Q: What does r²SCAN give for V_Cs⁰ in trigonal Cs2LiCrI6 in P-3m1 (30-atom cell)?
A: The mean outward shift of the defect site's first shell of neighbours is 0.011 Å and the largest shift of a host atom is 0.045 Å.

Q: What does r²SCAN give for Ga_Hg in orthorhombic BaHg2 in Imma (1 in 16)?
A: The substitution energy is 0.2 eV.

Q: What does GGA-PBEsol give for tetragonal Rh8Co in I4/mmm (remark: not the ground state)?
A: The volume is 13 Å³ per atom.

Task: estimate the GGA-PBEsol result for the (010) surface of monoclinic Ga2Al3As5 in Cm (8.0 Å film).
Answer: ionization potential 5.2 eV

Q: What does optPBE-vdW give for monoclinic Y2CoGa2 in C2/m (remark: doubtful: it includes the strain energy of another functional's geometry)?
A: The energy of formation is -0.6 eV per atom.

Task: estimate the r2SCAN+rVV10 result for trigonal V3WAl2C2 in P3m1.
Answer: density of states within about 0.4 eV of the Fermi level 0.550 states/eV per atom

Q: What does SCAN give for the (100) surface of orthorhombic MgHgZnS3 in Imm2 (7.9 Å film) (remark: doubtful: it includes the strain energy of another functional's geometry)?
A: The surface energy is 0.5 J/m².

Task: estimate the rVV10 result for Bi substituting for Sn (site 2 of 3) in Sn3PtS3Se5 in P3m1 (1 in 9).
Answer: substitution energy 0.6 eV